Simulation summary

[DFT (PBEsol)] IrPt2AgAl4 (Pmmm): mean density of states in a window of roughly ±0.2 eV centred on EF = 0.367 states/eV per atom
[DFT (LDA)] FeMnO3 (iron manganese oxide) (P21/m): mean density of states in a window of roughly ±0.2 eV centred on EF = 0.444 states/eV per atom, spin polarization ratio near the Fermi energy = -92.19 %, largest on-site spin moment = 3.642 μ_B
[v2-sregTM] TaTi2S2Se4 (P3m1): mean density of states in a window of roughly ±0.2 eV centred on EF = 0.370 states/eV per atom
[DFT (r2SCAN)] D023 Pd3In, -0.5% biaxial strain in the (110) plane: mean density of states in a window of roughly ±0.2 eV centred on EF = 0.350 states/eV per atom, strain energy Es = 0.544 meV per atom, average in-plane stress (tensile positive) = -1.066 GPa